Computed values

We ran r2SCAN meta-GGA on the N_O–Sn_Si center in low quartz (SiO2) (C1 geometry, q = -1) and found that its d(N–Si) at the defect is 1.639 Å and its total spin moment m_spin is 0 Bohr magnetons.
When silver impurity at the Σ5 (210)[001] symmetric tilt boundary in fcc iridium (substitutional solute on the Ir site, 1.21 atoms nm⁻²) is calculated with PBEsol + spin-orbit coupling + Landauer transport (remark: the same calculation in r2SCAN missed its lab check on pure metals' clean boundaries; may not be converged), the segregation-induced change in GB specific resistance is 0.059 fΩ m², the RA product is 0.555 fΩ m², the 1 − T̄ (T̄ = mean electron transmission probability) is 52.0 % and the Landauer conductance per unit cross-sectional area is 0.9377 ×10¹⁵ S/m².